Simulation summary

| Crystal | Case | Functional | Remark | C_Q (e²qQ/h) of ¹⁷O [MHz] |
|---|---|---|---|---|
| a-InGaZnO4 at a low density of 5.53 g/cm³ | O atom (bonded to 2 In and 1 Zn; 2.93 Å from the defect) at interstitial H (charge +1; as a hydroxyl; nearest metals Zn at 2.4 Å, In at 2.6 Å, In at 2.7 Å, Ga at 2.9 Å and In at 3.4 Å) | HSE06 on r²SCAN geometries | such values missed their lab check; a learned potential made the glass; includes a lasting rearrangement of the glass; the sign means little, as η is near 1 | 4.72 |